Computed values

compound; space group; method; volume per atom [A^3/atom]
SrAlTaO5; C2/c; HSE06; 13.0
Mg4BaGeSi2; P4/mmm; r²SCAN; 23.0